First-principles data

* the reaction BHOC(CH3)(CHC(CH3)(O))* → acac* + BH* on Rh(111), acac: acetylacetonate: RPBE//rev-vdW-DF2 (remark: not checked against measurements) reaction energy (each species adsorbed separately) 0.57 eV